Calculated properties

1. MoMnIrGe [F-43m]: GGA-PBEsol (remark: doubtful) unit-cell edge length a 6.024 Å, mass per unit volume 12.63 g cm⁻³, average distance from each atom to its closest neighbor 2.608 Å, shortest bond length from Ir to its first coordination sphere 2.608 Å, distance from Ir to its farthest first-shell neighbor 2.608 Å
2. CdGaBiTe [R3m], on the lattice of CdGaSbTe: r²SCAN average distance from each atom to its closest neighbor 2.698 Å, avg. NN distance at the Bi site (4 neighbors) 2.739 Å
3. HfWO5 [C2/m], +0.5% [001] uniaxial strain: r²SCAN unit-cell edge length a 7.704 Å, cell length b 7.795 Å, unit-cell parameter c 6.880 Å, mass per unit volume 7.452 g cm⁻³, average distance from each atom to its closest neighbor 1.886 Å, shortest bond length from O to its first coordination sphere 1.846 Å
4. IrCo6Ni5 [Cmmm], +4.5% [001] uniaxial strain: HISS (remark: doubtful: the run may have ended in a false, metastable or unconverged electronic or spin state) magnetization M 1.4 μB/atom
5. ZrSnSSe3 [Cm], under biaxial strain of +1.6% in the (100) plane: HSE06+D3(BJ) (remark: doubtful) computed bandgap 0.2 eV
6. Sn3Si3N8 [C2]: GGA-PBEsol atomic volume 12 Å³/atom
7. Mn4Co3Ni [I4/mmm]: HSE magnetization M 2.4 μB/atom
8. MoReTe4 [P-6m2]: rev-vdW-DF2 mass per unit volume 8.586 g cm⁻³, average distance from each atom to its closest neighbor 2.718 Å, unit-cell edge length a 3.593 Å, unit-cell parameter c 13.71 Å, avg. NN distance at the Te site (3 neighbors) 2.718 Å
9. K4NiO4 [C2/m], spins ferromagnetic: GGA-PBEsol magnetization M 0.2 μB/atom
10. Mg6STe5 [P3m1]: r²SCAN median optical transition energy 5.796 eV
11. FeSnAl [I4mm]: r²SCAN atomic volume 15 Å³/atom
12. CuSc2AlO5 [P3m1]: rev-vdW-DF2 formation energy from the elements -2.7 eV atom⁻¹
13. Au2MnSiS3Te [Cm]: GGA-PBEsol formation energy from the elements -0.2 eV atom⁻¹
14. Ta4RhNi [I422]: optB86b-vdW computed bandgap 0.0 eV
15. Rb2Al2BiAsH2 [Pm], -2.4% uniaxial strain along [010], other dimensions held: N12-SX computed bandgap 2.1 eV
16. Ga2Ge2Te7 [C2/m]: vdW-DF-cx (remark: doubtful: it includes the strain energy of another functional's geometry) formation energy from the elements 0.1 eV atom⁻¹
17. Ge2Bi2S5 [P-3m1], +1.2% biaxial strain in the (0001) plane: rev-vdW-DF2 optical absorption threshold at 10 per micron 1.425 eV, optical reflectivity at a wavelength of 589 nm 54.81 %, refractive index at 589 nm 5.926, extinction coefficient κ (λ = 589 nm) 2.117, refractive index at 193 nm 0.842, extinction coefficient κ (λ = 193 nm) 1.489
18. Ni3Zn [I4/mmm]: CHGNet 0.3.0 (machine-learned potential) atomic volume 11 Å³/atom
19. SrAg3 [R-3m]: optB88-vdW (remark: doubtful: it includes the strain energy of another functional's geometry) formation energy from the elements -0.2 eV atom⁻¹
20. Al2B2P3Sb [R3m]: PET-MAD-S 1.6 (machine-learned potential) bulk modulus B 98 GPa
21. TlCoF3 [P4/mmm]: optB86b-vdW atomic volume 14 Å³/atom
22. BaFeSbO6 [P312], collinear AFM, moments changing sign from one (10-11) plane to the next: GGA-PBEsol computed bandgap 1.0 eV
23. Pb3Si3N8 [P-6]: PET-OMAD-S (machine-learned potential) lowest Γ-point phonon frequency excluding acoustic modes (imaginary reported as negative) -140.5 cm⁻¹
24. Ag4InGaAl2S8 [Amm2]: GGA-PBEsol effective mass of electrons 0.16 m_0